{"compound": "CaCoAgGe", "space_group": "P4/nmm", "method": "r2SCAN", "λ at the reflectance dip [nm]": 440, "reflectance at the dip minimum [%]": 40}